{"compound": "HfO2(-111) (monoclinic, hydroxylated, 2.3 terminal OH nm⁻² + 2.3 bridging OH nm⁻²)", "system": "surface Hf atom (bonded to 6 O and H; 1.7 Å below the adsorbate-free surface's top heavy atom; one of 2 alike) beside intact adsorbed SiH2(NMe2)2, coverage = 0.76/nm2", "method": "r2SCAN ΔSCF on r2SCAN+rVV10 geometries", "remark": "its lab check passed, but had no case like this; a bond of the surface opens; less sure for a transition metal in a compound", "Hf 4f7/2 binding energy shift relative to the substrate peak [eV]": -0.02, "Hf 4f7/2 core-level shift excluding final-state screening, relative to the same line of the substrate [eV]": -0.07, "screening component of the substrate-referenced hafnium 4f7/2 binding-energy shift [eV]": 0.05}